Computed values

| compound | symmetry | case | method | remark | result |
|---|---|---|---|---|---|
| Sc4Se3STe2 | Cm, No. 8 | - | rVV10 | doubtful: the gap is so narrow that the bands may be inverted | conduction-band effective mass 0.48 m0 |
| wolframite-type ScTaO4 | - | Nb_Ta, 1 out of 4 | DFT (r2SCAN) | - | calculated max. energy gap near EF 4.229 eV; calculated energy of the lowest unoccupied state relative to the highest occupied state 4.229 eV |
| Ga3AlP3As | Pmm2, No. 25 | V_Ga⁰ (site 3 of 3), 32-atom host supercell | DFT (r2SCAN) | - | mean radial shift ⟨Δr⟩ of the defect's first neighbours (negative if inward) -0.071 Å; displacement d_max of the most displaced host atom 0.210 Å |
| Rb2In2Se3S | Pm, No. 6 | - | SevenNet-l3i5 (machine-learned potential) | - | volume 28.8 Å³ per atom |
| Ba2PtAuAl4 (010) surface | Amm2, No. 38 | film thickness 10.7 Å | DFT (PBEsol) | - | vacuum work function 3.77 eV |
| In5As3S3 | Pm | Sn substituting for In (next to 4 As), 1 in 15 | hybrid DFT (HSE06) | - | calculated max. energy gap near EF 0.869 eV; calculated energy of the lowest unoccupied state relative to the highest occupied state 0.000 eV |
| Cu8Al3 (100) surface | C2/m, No. 12 | film thickness 8.0 Å | hybrid DFT (HSE06) | doubtful | density of electronic states g(E) within roughly 0.2 eV on either side of the Fermi level 0.273 states/eV per atom |
| Ru7Ir5 | P3m1, No. 156 | - | PET-MAD-S 1.6 (machine-learned potential) | - | C44 115.8 GPa; Poisson's ratio (Voigt–Reuss–Hill average) 0.265 |